First-principles data

* HfZrPtCu (Amm2): r²SCAN electronic DOS at the Fermi energy 0.70 per eV per atom
* CaLaMg2 (P4/mmm): r²SCAN electronic DOS at the Fermi energy 0.92 per eV per atom
* Y3ZnN (Pnma): r²SCAN electronic DOS at the Fermi energy 0.10 per eV per atom
* Ta2Pd8Ga (Immm): r²SCAN electronic DOS at the Fermi energy 0.33 per eV per atom
* Sr3BiO6 (R-3): r²SCAN electronic DOS at the Fermi energy 0.70 per eV per atom
* HfNbZn (Amm2): r²SCAN electronic DOS at the Fermi energy 0.87 per eV per atom
* Sc2AgSn (P4/mmm): r²SCAN electronic DOS at the Fermi energy 0.67 per eV per atom
* Sr2Rh3CuGa4 (P-4m2): r²SCAN electronic DOS at the Fermi energy 0.51 per eV per atom